Simulation summary

Within r2SCAN+U, Ru4Zr3Er in Im-3m is found to have a mean atomic volume of 17.7 Å³/atom.
Within DD-r2SCANH with spin-orbit coupling, CdGa4ON4 in Cmc21 is found to have a theoretical electronic band gap of 2.62 eV.
Within r2SCAN+rVV10, GeBr2 in P21/m is found to have an incompressibility of 11 GPa.
Ti3HfPb4O12 in I4mm was studied in r2SCAN, where its shear modulus μ equals 47 GPa and its E equals 118 GPa.